Simulation summary

Formula; Space group; Theory; Remark; Energy of mixing from HfN and VN in the Fm-3m structure [meV/atom]
HfVN2; P4/mmm; WC; doubtful: it includes the strain energy of another functional's geometry; 82.06